| Crystal | Symmetry | System | Theory | Result |
|---|---|---|---|---|
| tetragonal Rb$_{4}$Ca$_{3}$H$_{10}$ | I4/mmm, No. 139 | - | r2SCAN | hole effective mass in the ab plane 3.1 m_0; hole effective mass along the c axis 27 m_0 |
| triclinic Ba$_{4}$Bi$_{2}$O$_{9}$ | P$\bar{1}$, No. 2 | - | r2SCAN | m$_{e}$* at 6° from a 0.68 m_0; electron effective mass at 4° from the b axis 0.95 m_0; electron effective mass m$_{e}$* at 4° from the (001) normal 1.3 m_0 |
| La2Sb5 | P21/m | - | r²SCAN+rVV10 | heat of formation -0.89 eV/atom |
| trigonal ThReBr | P$\bar{3}$m1, No. 164 | - | r²SCAN+rVV10 | unscreened free-carrier plasma energy ħω_p 2.25 eV; lowest unscreened intraband plasma energy over electric-field directions 0.10 eV; lowest plasmon energy ħω_pl 10.90 eV; solar-weighted absorptance of an optically thick sample 62 %; light transmittance τ$_{v}$ of a 10 nm layer 39 %; spectral width of the hyperbolic regime 0.16 eV |
| tetragonal HfTa$_{4}$Nb$_{5}$ | P4/mmm, No. 123 | - | r2SCAN | elastic constant C$_{11}$ 251 GPa; elastic constant C$_{12}$ 130 GPa; elastic constant C$_{13}$ 139 GPa; elastic constant C$_{33}$ 234 GPa; elastic constant C$_{44}$ 39.4 GPa; elastic constant C$_{66}$ 41.5 GPa |
| monoclinic Zn$_{2}$FeIrO$_{6}$ | P2$_{1}$/c, No. 14 | - | r²SCAN+U | Zn 3d PDOS per atom integrated over occupied states 9.9; normalized first moment of the occupied Zn 3d projected density of states about E$_{F}$ -5.70 eV; Fe 3d PDOS per atom integrated over occupied states 5.7; normalized first moment of the occupied Fe 3d projected density of states about E$_{F}$ -6.76 eV; Ir 5d PDOS per atom integrated over occupied states 6.4; normalized first moment of the occupied Ir 5d projected density of states about E$_{F}$ -4.49 eV |
| trigonal NaMgNiIO$_{6}$ | P312, No. 149 | - | r2SCAN | d$_{NN}$(I–O) 1.89 Å; d$_{NN}$(Ni–O) 2.10 Å; d$_{NN}$(Mg–O) 2.11 Å; d$_{NN}$(Na–O) 2.46 Å |
| trigonal SnSb$_{2}$Te$_{3}$ | P$\bar{3}$m1, No. 164 | 119Sn nuclear gamma resonance (NGR) spectrum | r²SCAN+rVV10 | Sn isomer shift δ (vs. CaSnO$_{3}$ or SnO$_{2}$) 2.92 mm/s; Sn quadrupole splitting -0.04 mm/s; EFG V$_{zz}$ (Sn) 0.47 ×10²¹ V/m²; η$_{Q}$(Sn) 0.00 |
| K2NaSnAs2 | Ibam | - | r²SCAN+rVV10 | magnitude of C$_{Q}$(As) 129 MHz; highest NQR transition frequency for As 71.8 MHz |
| orthorhombic CrPuO$_{3}$ | Pnma, No. 62 | - | r²SCAN+U | N$_{V}$ (300 K) 2.6e+20 cm⁻³; splitting between the top valence band and the next same-spin band 0.00 eV; energy offset to the valence-band maximum of the other spin channel 2.06 eV |
| tetragonal V$_{2}$NiGa | P4/mmm, No. 123 | - | r2SCAN | Im ε$_{inter}$ at ħω = 0.5 eV 56; Im ε$_{inter}$ at ħω = 0.75 eV 31; Im ε$_{inter}$ at ħω = 1 eV 26; Im ε$_{inter}$ at ħω = 1.25 eV 24; Im ε$_{inter}$ at ħω = 1.5 eV 24; Im ε$_{inter}$ at ħω = 2 eV 24 |
| orthorhombic SrCaBi$_{3}$ | Pnna, No. 52 | - | r²SCAN+rVV10 | plasma frequency ω$_{p}$ 2.74 eV; root-mean-square Fermi velocity 6.16 ×10⁵ m/s; product of electrical resistivity ρ and carrier mean free path λ 42.6 ×10⁻¹⁶ Ω m²; ħω_p,min 1.75 eV; maximum Drude plasma frequency 3.26 eV; ρλ product along the best axis 31.0 ×10⁻¹⁶ Ω m² |